DFT results

When the Ta-V-Mo compound Ta8VMo in Cm, #8 is calculated with PBEsol, the electronic DOS in a window of about ±0.4 eV centered on the Fermi energy is 1.233 states/eV per atom and the V9Mo–Ta9Mo mixing energy (C2/m endmembers as reference) is 16.84 meV per atom.
When hafnium zirconium tin selenide (Hf2ZrSnSe8) in C2/m, #12 is calculated with rev-vdW-DF2, the formation energy per atom is -1.05 eV per atom.
When the (010) surface of AgCdGaTe3 in Cm (8.9 Å film) is calculated with HSE06, the calculated electronic band gap is 2.11 eV.
When a slab cut parallel to the (110) plane of calcium gallium silicide (Ca3Ga4Si2) (~8 Å thick, indexed on the ordered crystal's axes) is calculated with r2SCAN, the workfunction is 4.09 eV.
We ran r2SCAN+D3(BJ)-ATM on magnesium bismuth oxide (MgBi4O8) in P-1, #2 and found that its formation energy per atom is -1.41 eV per atom.
We ran r2SCAN on a (100)-oriented surface of Ag-Al compound Ag4Al5 in I4/mmm, #139 (film 17.1 angstroms in thickness) and found that its average nearest-neighbor distance ⟨dNN⟩ is 2.767 Å, its film thickness t from the outermost nuclear positions is 15.67 Å and its closest atom–atom distance is 2.706 Å.
When the (010) surface of Zr2N2O in C2/m (8.5 Å film) is calculated with HSE12s, the calculated Eg^dir is 2.577 eV.
We ran r2SCAN-L on a Se-for-S substitution (site 2 of 6) in magnesium cadmium sulfide (MgCd5S6) in P3m1, #156 (1 of 18 replaced) (remark: doubtful: it includes the strain energy of another functional's geometry) and found that its substitution energy E_sub is 0.20 eV.
We ran HSE06 on a Pd-for-Ti substitution in α-AuTi (1 of 16 replaced) and found that its electronic DOS in a window of about ±0.4 eV centered on the Fermi energy is 0.457 states/eV per atom.
When a neutral Nb vacancy defect (site 2 of 2) in niobium gallium carbide (Nb4GaC2) in R-3m, #166 (28-atom cell, μi = μi(pure element)) is calculated with r2SCAN+SOC, the ΔEf is 3.26 eV.
When niobium iron sulfide (Nb8FeS9) in P1, #1 (intermediate pair configuration) is calculated with r2SCAN (remark: doubtful: the cells may be in different spin or electronic states, so their differences needn't come from the stated change), the pair interaction energy (negative = attractive) is 0.243 eV.
When the Cr-Al compound CrAl in Fd-3m, #227 is calculated with r2SCAN, the lattice constant a is 6.036 Å.